Computed values

| crystal | case | method | remark | log10 of the ratio of the uptake rate on bare Si to that on SiO₂ at 400 °C | log10 of the ratio of the uptake rate on bare Si to that on SiO₂ at 500 °C | log10 of the ratio of the uptake rate on bare Si to that on SiO₂ at 600 °C |
|---|---|---|---|---|---|---|
| clean Si(100)-p(2×2) with buckled dimers vs. amorphous SiO₂ with 4.1 OH/nm² | initial uptake of SiCl4 with no inhibitor, precursor pressure of 10 Pa | transition-state theory on optB88-vdW//r2SCAN+rVV10 (no better than guessing on published processes) | r2SCAN+rVV10 missed its lab check on sticking probabilities; first steps on ideal surfaces, not a film's selectivity; one patch of a glass that a learned potential made; the reference surface relaxed to a lower form; the slab has a lower form; this approach missed its lab check on selectivity; uptake on bare Si may be too low | 6.2 | 5.5 | 4.2 |